Calculated properties

r2SCAN gives La3Li2Sn2 (Immm) (+2.4% biaxial strain in the (001) plane) a lattice constant a of 4.753 Å, a lattice constant b of 4.860 Å, a lattice constant c of 18.53 Å, a density of 5.184 g/cm³, a mean distance to the nearest neighbour of 2.924 Å and a shortest distance from Sn to its first shell of neighbours of 2.762 Å.

SevenNet-l3i5 (machine-learned potential) predicts that Cu2HgS4Ti (I-42m, #121) (+2.25% uniaxial deformation along [100]) has a volume of 20.7 Å³ per atom.